First-principles data

r²SCAN run on Th6Mg23 (Fm-3m), (111) surface, ending in Mg over 4 Mg and, on the other side, ending in 3 Mg over 3 Th finished: averaged surface energy E_surf = 1.01 J/m2, tensile surface stress averaged over both faces and all in-plane directions = 0.6 N/m
HSE06 run on CuAlTeSe (I-42d), random mixed crystal finished: separation between the VBM and the conduction-band edge close to wave vector (0.06, 0, 1) = 2.46 eV
r2SCAN+rVV10 run on C10H12Co2N2O10(010) surface (P21/c), outermost layer a half layer of H, subsurface a half layer of CN, a half layer of CH, a half layer of CH, H, a half layer of CN, H, C, O, O, a half layer of H and C, from the bulk band edges finished: ionization potential (IP) = 5.04 eV
r²SCAN run on Al3MnSc3Si2 (P-62m), neutral missing Sc atom, Sc-rich conditions finished: formation energy without structural relaxation = 3.39 eV, change in total magnetization = 0.5 Bohr magnetons
r²SCAN run on TaTiO4(100) surface (Cmmm), outermost layer O, subsurface TiTaO2 finished: shift of the outer O atoms toward the vacuum, relative to the slab midplane = 0.06 Å
r2SCAN with HSE06 band edges run on InGaN2 (I-42d), N on In's site finished: unpaired electron count at charge +2 = 0.00, unpaired electron count at charge +1 = 1
r2SCAN with HSE06 band edges run on GaAl3O6 (P-1), Al vacancy, site 2i at 0.32 0.08 0.68 finished: zero-phonon line (ZPL) for electron capture at q = -2 = 2.84 eV, relaxation energy E_rel (electron capture, initial charge -2) = 1.24 eV, average vibrational quantum for electron capture by a centre of charge -2 = 73 meV, Huang–Rhys factor S (lower bound, electron capture, q = -2) = 17.1, classical nonradiative multiphonon (NMP) barrier for electron capture in charge state -2 = 0.51 eV, PL band maximum ħω_max for radiative capture of a CBM electron in charge state -2 = 1.59 eV
r2SCAN with HSE06 band edges run on orthorhombic In2Ba2O5, N substitutional on O, 4b position, fractional coordinates 0.25, 0.63, 0.37, optimal growth conditions for forming the defect finished: energy of defect formation with the Fermi level at the gap centre = 2.70 eV
r2SCAN with HSE06 band edges run on LaV3O9 (P21/m), interstitial V (remark: further charges may be stable) finished: (+5/+4) level relative to the valence band maximum = 1.47 eV, (+5/+4) level's depth below the conduction band minimum = 2.73 eV, (+4/+3) level relative to the valence band maximum = 1.85 eV, (+4/+3) level's depth below the conduction band minimum = 2.35 eV, (+3/+2) level relative to the valence band maximum = 2.15 eV, (+3/+2) level's depth below the conduction band minimum = 2.05 eV
HSE06 run on Ca0.125Sr0.875V3O7 (Pnma), random mixed crystal finished: calculated bandgap = 3.74 eV
r²SCAN run on AlZnPSe(11-20) surface (R3m), outermost layer AlZnPSe, subsurface AlZnPSe, from the bulk band edges finished: CBM depth below vacuum = 3.46 eV
r²SCAN run on wurtzite BeO (P63mc), beryllium divacancy (v_{Be}–v_{Be}) (remark: v_Be–v_Be(-3) may not be converged; v_Be–v_Be(-4) may not be converged; v_Be–v_Be can rearrange into a lower defect) finished: (−3/−4) level relative to the valence band maximum = 3.43 eV
r2SCAN with HSE06 band edges run on B1 LiH, Cu substitutional on Li finished: emission FWHM at 300 K for electron capture in charge state +1 = 0.79 eV
HSE06 run on Zr3Ba4O10 (I4/mmm), Al substitutional on Zr, 4e Wyckoff site, (x, y, z) = (0, 0, 0.14) (remark: further charges may be stable) finished: (0/−1) level relative to the valence band maximum = 0.82 eV, (0/−1) level's depth below the conduction band minimum = 3.86 eV
r2SCAN+rVV10 with HSE06 band edges run on Cd2SeS (P3m1), N substitutional on S finished: (0/−1) level relative to the valence band maximum = 0.30 eV, (0/−1) level's depth below the conduction band minimum = 1.43 eV
r²SCAN run on Ba3Si4P6(011) surface (P21/m), outermost layer 2 Ba, subsurface Si finished: E_surf = 0.61 J/m2
r2SCAN+rVV10 run on Na2Mg(SO3)2·2H2O (P-1) finished: calculated Eg (monolayer) = 5.05 eV, calculated monolayer direct band gap = 5.09 eV
r2SCAN with HSE06 band edges run on AgCaP (P-62m), O substitutional on P, Wyckoff position 2d (1/3, 2/3, 0.5), most favorable growth conditions for the defect finished: defect formation energy ΔHD,q (q = +1, EF = EV) = 3.04 eV, defect formation energy ΔHD,q (q = 0, EF = EV) = 3.18 eV
r²SCAN run on PtNi3(001) surface (Pmmm), outermost layer a half layer of Ni, subsurface Ni and Pt finished: shift of the outer Ni atoms toward the vacuum, relative to the slab midplane = -0.12 Å
r²SCAN run on PtAgAsS2(100) surface (Cmc21), outermost layer PtAgAsS2, subsurface PtAgAsS2, from the bulk band edges finished: CBM depth below vacuum = 5.29 eV
HSE06 run on wurtzite GaN (P63mc), Al-C pair (Al_{Ga}–C_{N}) (remark: shallow levels aren't counted) finished: q_max (most positive stable charge) = 3 e, most negative thermodynamically stable charge state = -1 e
r2SCAN with HSE06 band edges run on ScCa2SbO6 (P21/c), Si substitutional on Sb, at the chemical potential limit most favorable to the defect (remark: further charges may be stable) finished: defect formation energy ΔHD,q (q = 0, EF = EV) = 2.78 eV, defect formation energy ΔHD,q (q = -1, EF = EV) = 4.38 eV
r2SCAN with HSE06 band edges run on natrotantite (Ta4Na2O11), Ta on the Na site (remark: further charges may be stable) finished: unpaired electron count at charge +4 = 0.00, unpaired electron count at charge +3 = 1, unpaired electron count at charge +2 = 0.00
r²SCAN run on WIn6O12(0001) surface (R-3), outermost layer 3 O, subsurface 3 O and 3 In finished: shift of the outer O atoms toward the vacuum, relative to the slab midplane = -0.01 Å